Calculations on amorphous In55Zn29Hf8Sn8 oxide with r2SCAN (remark: a learned potential made the glass) yield a static relative permittivity of 16.4. Calculations on amorphous In2O3-MgO (34.7 mol% MgO, balance In2O3) with r2SCAN with HSE06's shift (remark: a learned potential made the glass) yield a n(633 nm) of 2.087. With r2SCAN with HSE06's shift, we obtain for amorphous Si0.58Al0.33B0.09O0.8N0.66 (remark: a learned potential made the glass) a calculated band gap energy by the Tauc method of 5.30 eV and a n(633 nm) of 1.790. With a learned potential, we obtain for amorphous Te55As27Sb12Ge6 a density of 5.516 g/cc, a number density (ρ_N) of 30.37 atoms/nm³ and an average CN of 2.759. Calculations on amorphous Sb49Te32Ge19 with r2SCAN with HSE06's shift (remark: a learned potential made the glass) yield a n(1550 nm) of 5.736. With r2SCAN, we obtain for amorphous Ta54Ge26Ti20 oxide (remark: a learned potential made the glass) a static relative permittivity of 16.8. With r2SCAN+rVV10, we obtain for amorphous Sr0.42Al0.32Hf0.26O0.98N0.29 (remark: a learned potential made the glass) a density of 5.430 g/cc, an elastic modulus of 92.8 GPa, an average cation CN of 5.35, an average bond distance of 2.267 Å and a formation energy E_f of -2.89 eV atom⁻¹. Calculations on amorphous Y2O3-doped SiO2 (11.1 mol% Y2O3) with r2SCAN (remark: a learned potential made the glass) yield a static relative permittivity of 6.64.